crystal  case  theory  remark  ¹⁷O quadrupole coupling C_Q (eQV_zz/h) [MHz]
amorphous oxide with a metal composition of In:Ga:Zn = 3:2:1  O atom (bonded to 3 Ga at 1.84 to 2.00 Å), quenched, defect-free, sample ID 3  HSE06 on r²SCAN geometries  such values missed their lab check; a learned potential made the glass  5.67
amorphous In-Ga-O with In:Ga = 2:1  O atom (bonded to 3 In and 1 Ga; 2.49 Å from the defect) at an O vacancy (charge +2; the missing O was bonded to 4 In; nearest metals In at 1.8 Å, In at 2.3 Å, In at 2.5 Å, In at 2.8 Å and Ga at 3.5 Å)  HSE06 on r²SCAN geometries  such values missed their lab check; a learned potential made the glass; includes a lasting rearrangement of the glass  3.15